Computed values

hexagonal Ti6PdGe2 [P-62m] by DFT (r2SCAN) => plasma frequency 1.62 eV, rms Fermi velocity 1.74 ×10⁵ m/s, resistivity times mean free path 35.8 ×10⁻¹⁶ Ω m², lowest plasma frequency 1.27 eV, highest plasma frequency 2.16 eV, resistivity times mean free path along best axis 21.4 ×10⁻¹⁶ Ω m²
monoclinic Er2CuB4O10 [P21/c] by r2SCAN+U => site moments without 4f moments (Cu) 0.71 μB